Simulation summary

Within HSE06, BaAl2Si2 [I4/mmm, tetragonal] is found to have a computed E_gap of 0.00 eV.

A palladium-on-copper substitution (PdCu) in YCuOSe [P4/nmm, tetragonal] (1 out of 8) was studied in PBEsol, where its substitution energy E_sub equals 0.38 eV.

Within PBEsol+DMFT, a neutral magnesium antisite on the chromium site (MgCr) (11-fold site) in MgCr6P4 [P-6m2, hexagonal] (supercell size: 33 atoms) is found to have a highest long-lived on-site d-electron moment in the paramagnetic (PM) phase of 0.724 μB and a highest instantaneous on-site magnetic moment of the d electrons of 2.077 μB.

A palladium-on-titanium substitution (PdTi) (6-fold site) in ε-TiO (1 out of 18) was studied in r²SCAN, where its density of states within about 0.4 eV of the Fermi energy equals 0.274 states/eV per atom.

Within PET-OMat-S (machine-learned potential), ScTiCu4InGa [P4/mmm, tetragonal] is found to have an atomic volume of 15.9 Å³ per atom.

A silicon-on-palladium substitution (SiPd) in δ-Pd2Al3 [P-3m1, trigonal] (1 out of 18) was studied in r²SCAN, where its cell parameter a equals 4.232 Å, its c-axis lattice parameter equals 5.140 Å, its doped-site bond distance d_avg, averaged over the 11 nearest neighbours equals 2.724 Å and its per-atom volume change ΔV/V_0 equals 0.265 %.

P substituting for S (site 1 of 4) in ZrTeS4 [Pmn21] (1 in 16) was studied in HSE06+D3(BJ) (remark: doubtful: it includes the strain energy of another functional's geometry), where its substitution energy E_sub equals 2.73 eV.

Within HSE06, Sb substituting for Cu in SrCu3O4 [Pm-3n] (1 in 12) is found to have a density of states within about 0.4 eV of the Fermi energy of 0.245 states/eV per atom.

Within AM05, YSc6Se7S [P-4m2, tetragonal] (middle impurity pair) is found to have a density of states within about 0.4 eV of the Fermi energy of 0.508 states/eV per atom.

Within PBEsol, a neutral scandium antisite on the aluminum site (ScAl) (6-fold site) in Sc3NiAl5 [P31m, trigonal] (27 atoms per supercell, pure elements as reference) is found to have a defect formation enthalpy ΔH_f of 1.28 eV.

A zinc-on-gallium substitution (ZnGa) in Zr2GaSb3 [P-4m2, tetragonal] (1 out of 4) was studied in PBEsol, where its substitution energy E_sub equals 0.39 eV.

Within LDA, a neutral gallium vacancy (VGa) (site 1 of 2) in NaAgGa2S4 [I-4, tetragonal] (supercell size: 32 atoms) is found to have a total spin moment per cell of 2.994 μB and a maximum local spin moment of 0.265 μB.

Within SCAN+rVV10, V substituting for Y in ThSi2-type YSi2 [I41/amd] (1 in 10) is found to have a density of states within about 0.4 eV of the Fermi energy of 0.439 states/eV per atom, a total spin moment per cell of 0.061 μB and a maximum local spin moment of 0.040 μB.

Within r2SCAN+SOC, a phosphorus-on-carbon substitution (PC) in Hf3Zr2CN4 [I4mm, tetragonal] (1 out of 5) is found to have a density of states within about 0.4 eV of the Fermi energy of 0.271 states/eV per atom.

Within r²SCAN, the (110) facet of NiBi2 [Pa-3, cubic] (film thickness 4.6 Å) is found to have a nearest-neighbor distance averaged over all atoms of 2.673 Å, a slab thickness between the outermost nuclei of 3.315 Å and a shortest interatomic distance of 2.652 Å.

Within r²SCAN, neutral oxygen in an interstitial position (O_i) in Ni2CuAl3 [P21/m, monoclinic] (supercell size: 24 atoms) is found to have a maximum host-atom displacement Δr_max of 0.368 Å.

Within r²SCAN, the (010) facet of Ba2Zn2Al [C2/m, monoclinic] (film thickness 9.9 Å) is found to have a computed E_gap of 0.00 eV.

Within PBEsol+D3(BJ), a two-dimensional (2D) nanosheet of CdSbO2F [P21/m, monoclinic] (number of layers: 1) (remark: doubtful: it includes the strain energy of another functional's geometry) is found to have a formation energy from the elements of -1.36 eV per atom.

Ta2Fe7NiRh2 [P21, monoclinic] (middle impurity pair) was studied in HSE06 (remark: doubtful: it includes the strain energy of another functional's geometry), where its pair association energy (negative favors association) equals -0.087 eV.

A manganese-on-tin substitution (MnSn) (site 2 of 6) in Sn3Ge4 [P1, triclinic] (1 out of 12) was studied in r²SCAN, where its density of states within about 0.4 eV of the Fermi energy equals 0.148 states/eV per atom, its spin polarization near the Fermi level equals 24.12 %, its total spin moment per cell equals 3.506 μB and its maximum local spin moment equals 3.907 μB.

Within SevenNet-0 (machine-learned potential), a neutral zinc vacancy (VZn) in Pd6ZnBi [P4/mmm, tetragonal] (32 atoms per supercell, pure elements as reference) is found to have a defect formation enthalpy ΔH_f of 2.58 eV.

A neutral strontium vacancy (VSr) in SrCa2Pd2 [P4/mbm, tetragonal] (supercell size: 30 atoms) was studied in HSE06, where its density of states within about 0.4 eV of the Fermi energy equals 0.398 states/eV per atom.

Within r²SCAN, the (001) surface of YInO3 [Pnma] (10.9 Å film) is found to have a surface energy per unit area of 1.48 J m⁻².

Within LDA, the (0001) facet of Ni3Ge2 [R-3m, rhombohedral] (film thickness 12.2 Å) is found to have an electron work function of 4.80 eV.

The (001) surface of GdNbO4 [I41/a] (11.0 Å film) was studied in PBEsol, where its nearest-neighbor distance averaged over all atoms equals 1.935 Å, its slab thickness between the outermost nuclei equals 10.08 Å and its shortest interatomic distance equals 1.826 Å.

A neutral sulfur antisite on the selenium site (SSe) (site 2 of 3) in Ge6SSe3Te2 [P3m1, trigonal] (36 atoms per supercell, pure elements as reference) was studied in PBEsol, where its defect formation enthalpy ΔH_f equals -0.02 eV.

The (100) surface of BaCaTe4 [P4/nbm] (13.8 Å film) was studied in HSE06, where its electron affinity (EA) equals 3.40 eV.

Within AM05, the (0001) facet of Fe [R-3m, rhombohedral] (film thickness 3.9 Å) (remark: doubtful: it includes the strain energy of another functional's geometry) is found to have a surface energy per unit area of 3.31 J m⁻². Measurements on Fe (bcc, Im-3m) find a mean surface energy of 2.1 J/m².

Within r²SCAN, As substituting for Cd in rock-salt CdS [Fm-3m] (1 in 27) is found to have a cell parameter a of 5.467 Å, a doped-site bond distance d_avg, averaged over the 6 nearest neighbours of 2.671 Å and a per-atom volume change ΔV/V_0 of 0.718 %.

Within r2SCAN+rVV10, an indium-on-gallium substitution (In_Ga) in VGaO3 [P63/mmc, hexagonal] (1 out of 8) is found to have a computed widest band gap in the vicinity of the Fermi level of 0.336 eV and a computed HOMO-LUMO gap of 0.000 eV.

Within PBEsol, Hf5C4N [Immm, orthorhombic] is found to have a Debye temperature from elastic wave velocities of 562.9 K.

Within HSE06, CoRhTe2Br2 [Pm] is found to have a hole effective mass (harmonic mean over directions) of 0.882 m0.